Computed values

Task: estimate the r²SCAN result for an O atom (bonded to 1 In, 1 Ga and 1 Zn; 2.74 Å from the defect) at an O vacancy holding two H (charge 0; as two H on metals; the missing O was bonded to 2 In, 1 Ga and 1 Zn; nearest metals In at 2.0 Å, Ga at 2.3 Å, Zn at 2.6 Å, In at 2.6 Å and Zn at 3.5 Å) in amorphous InGaZnO4 of low density (4.75 g/cm³) (remark: not checked against measurements; a learned potential made the glass; includes a lasting rearrangement of the glass; with the core hole its sign may differ).
Answer: initial-state oxygen 1s core-electron binding energy minus its mean value in the film without defects -0.28 eV and initial-state chemical shift of the O 1s XPS binding energy from the same atom's defect-free value 0.14 eV

Q: What does r²SCAN give for an O atom (bonded to 3 In and 1 Ga; 3.01 Å from the defect) at an O vacancy (charge +2; the missing O was bonded to 1 In and 2 Ga; nearest metals Ga at 2.1 Å, In at 2.2 Å, Ga at 2.6 Å, Ga at 2.8 Å and In at 3.6 Å) in amorphous indium gallium oxide with an atomic In:Ga ratio of 2:1 (remark: not checked against measurements; a learned potential made the glass; includes a lasting rearrangement of the glass; without the cell's charged background, about 0.2 eV higher per unit of positive charge; with the core hole its sign may differ)?
A: The initial-state oxygen 1s core-electron binding energy minus its mean value in the film without defects is 0.48 eV and the initial-state chemical shift of the O 1s XPS binding energy from the same atom's defect-free value is 0.19 eV.